Computed values

PET-OMat-S (machine-learned potential) run on cubic IrPdCuGa (space group F-43m), (110) surface, 4.2 Å thick finished: surface energy σ = 1.49 J m⁻²